Simulation summary

| Crystal | Space group | System | Method | Remark | E − E(FM start) [meV per Ni atom] |
|---|---|---|---|---|---|
| Ni5In | Cmmm | spins alternating (100) planes | WC | doubtful: it includes the strain energy of another functional's geometry | 4.48 |
| GaNiLa₂O₆ | No. 12 | antiferromagnetic order between adjacent (110) planes | HSE06 | doubtful: it includes the strain energy of another functional's geometry | -5.45 |
| NiO (nickel oxide) | No. 225 | antiferromagnetic order between adjacent (111) planes | r2SCAN | doubtful: it includes the strain energy of another functional's geometry | -196.4 |
| GaPd₈Ni₂ | No. 12 | spin polarisation off | r2SCAN | doubtful: it includes the strain energy of another functional's geometry | 265.4 |
| Ni₃Pt₅ | No. 65 | spin polarisation off | MS-B86bl | doubtful: it includes the strain energy of another functional's geometry | 89.41 |
| GaNiPt₄ | No. 65 | antiferromagnetic order between adjacent (110) planes | r2SCAN | doubtful: it includes the strain energy of another functional's geometry | 45.14 |
| AgNi | No. 51 | antiferromagnetic order between adjacent (100) planes | LDA | doubtful: it includes the strain energy of another functional's geometry | 3.24 |
| Au₄Ni₃ | No. 139 | spin polarisation off | r2SCAN | doubtful: it includes the strain energy of another functional's geometry | 43.05 |
| AuAgNi₆ | No. 123 | spin polarisation off | WC | doubtful: it includes the strain energy of another functional's geometry | 36.31 |
| LaYPt4Ni6 | Immm | no spin | HSE06 | doubtful: it includes the strain energy of another functional's geometry | 260.3 |
| Ni₂Pt₃ | No. 2 | spin polarisation off | HSE12 | doubtful: it includes the strain energy of another functional's geometry | 1140 |
| Ni₃Pt₇ | No. 12 | antiferromagnetic order between adjacent (010) planes | BEEF-vdW | doubtful: it includes the strain energy of another functional's geometry | 19.32 |
| PtPd3Ni4 | Cm | no spin | r2SCAN | doubtful: it includes the strain energy of another functional's geometry | 209.8 |
| La2NiPtO6 | P21/c | no spin | BEEF-vdW | doubtful: it includes the strain energy of another functional's geometry | 596.9 |
| Ni₄Au₅ | No. 12 | spin polarisation off | LDA | doubtful: it includes the strain energy of another functional's geometry | 2.03 |
| NiCdRbCsF₆ | No. 216 | spin polarisation off | r2SCAN | - | 1968 |
| NiPt | No. 166 | antiferromagnetic order between adjacent (101̄1) planes | BEEF-vdW | doubtful: it includes the strain energy of another functional's geometry | 80.36 |